Simulation summary

At the r2SCAN level, FePdPt2 in P4/mmm shows a compression modulus of 228 GPa.

In experiments on In2Te3 (F-43m), the formation enthalpy is -191.6 kJ/mol (298.15 K). At the r2SCAN+rVV10 level, Bi2Te3-type In2Te3 shows a ΔH_f of -0.37 eV/atom.

According to r2SCAN, Sr2Ca3O5 in R-3m has a ΔH_f of -3.07 eV/atom.

According to r2SCAN+rVV10, AgNiPS4 in P1 has a ΔH_f of -0.32 eV/atom.

According to HSE06+D3, Li4MnTe3 in P-3m1 has a maximum atomic magnetic moment μ_max of 4.43 μB, a saturation magnetization of 0.00 T and an energetic preference for ferromagnetism over the lowest-lying alternative ordering of -55 meV per magnetic atom.

At the PBEsol level, the (1 0 0) face of cubic KTaO3 shows an IP of 4.55 eV.

At the r2SCAN+U level, Sr2BiFeO6 in P21/m shows a net magnetization of 0.00 Bohr magnetons per atom.

At the r2SCAN+rVV10 level, CoAu2Te5 in P2/m shows a mean atomic volume of 27.0 Å3/atom.

At the r2SCAN level, ScGaO in P-3 shows a density ρ of 5.12 g/cc, a ΔE vs. competing phases of 83 meV/atom, an E_coh of 5.52 eV/atom and an electronic DOS g(E_F) of 0.13 per eV per atom.

At the r2SCAN+rVV10 level, Cu3CdSbS5 in C2221 shows a density ρ of 4.79 g/cc, a ΔE vs. competing phases of 53 meV/atom, an E_coh of 3.56 eV/atom and an electronic DOS g(E_F) of 0.21 per eV per atom.

At the r2SCAN+rVV10 level, Ru2AgP3 in Pmn21 (remark: the magnetic order is undecided) shows a maximum atomic magnetic moment μ_max of 0.29 μB, a saturation magnetization of 0.00 T, a magnitude of the spin polarisation P at the Fermi energy of 0.00 % and an energetic preference for ferromagnetism over the lowest-lying alternative ordering of -1 meV per magnetic atom.

According to r2SCAN+rVV10, H2Si2CO3 in R3m has a rigidity modulus of 24 GPa and a Young's modulus of 55 GPa.

At the r2SCAN level, ZrTi2Co in Cmcm shows a net magnetization of 0.00 Bohr magnetons per atom.

At the r2SCAN level, the (010) surface of CePtAl in Imm2 shows a specific surface energy of 1.24 J m-2.

At the r2SCAN level, VFe2Ni9 in P-3m1 shows a net magnetization of 0.88 Bohr magnetons per atom.

According to r2SCAN, U4Co3Ni in R3m has a net magnetization of 0.62 Bohr magnetons per atom.

According to r2SCAN+rVV10, FeCuAsI in P4/nmm has a density ρ of 5.82 g/cc, a ΔE vs. competing phases of 179 meV/atom, an E_coh of 3.41 eV/atom and an electronic DOS g(E_F) of 0.34 per eV per atom.

According to r2SCAN+U, Ni3IrO5 in Cmcm has a density ρ of 7.91 g/cc, a ΔE vs. competing phases of 313 meV/atom and an electronic DOS g(E_F) of 0.28 per eV per atom.

According to r2SCAN, Cs2EuO2 in P-3m1 has a ΔH_f of -1.95 eV/atom.

According to r2SCAN, Zr3NbWMoB2N4 in Amm2 has a net magnetization of 0.00 Bohr magnetons per atom.

At the r2SCAN level, NaGaH4 in I41/a shows a mean reaction energy for full H2 release of 0.31 eV per molecule and a total releasable H2 content by weight of 4.17 %.

At the HSE06 level, SrMoAs2 in I-42d shows a calculated bandgap of 0.00 eV.

According to r2SCAN, W2NiCu in P1 has a ΔH_f of 0.03 eV/atom.

At the r2SCAN+rVV10 level, Ca5Sb3 in P63/mcm shows a density ρ of 3.85 g/cc, a ΔE vs. competing phases of 9 meV/atom, an E_coh of 3.62 eV/atom and an electronic DOS g(E_F) of 0.09 per eV per atom.

According to r2SCAN, ScTcO4 in I41md (remark: not an altermagnet) has a current spin polarization P (maximized over direction) of 0.00 %, a max. AM spin splitting of 0.00 eV and an avg. altermagnetic splitting ΔE_avg of 0.000 eV.

At the r2SCAN+rVV10 level, GdBrF in P63mc shows a mean atomic volume of 21.7 Å3/atom.

According to r2SCAN, NaLiMn2As2 in P4/nmm has a mean atomic volume of 19.0 Å3/atom.

According to r2SCAN, Nb5Mn4Pd in C2 has a mean atomic volume of 15.9 Å3/atom.

According to r2SCAN, the (10-13) face of BaZnGe in P63/mmc has a specific surface energy of 0.76 J m-2.

At the r2SCAN+DMFT at 600 K with a fixed double counting, paramagnetic level, Cr4TcMn5H10 in P4/mmm (double counting: fixed, bands: r2scan, kelvin: 600) shows a calculated paramagnetic-phase band gap from dynamical mean-field theory of 0.0 eV, a max. long-lived local moment m_z (DMFT, PM phase) of 0.99 μB and a maximum instantaneous local moment along a single axis (DMFT) of 2.27 μB.

At the r2SCAN+rVV10 level, Pd3SnO5 in P2/m shows a ΔH_f of -0.95 eV/atom.

At the r2SCAN level, Co2Ni4B in P21/c shows a ΔH_f of -0.10 eV/atom.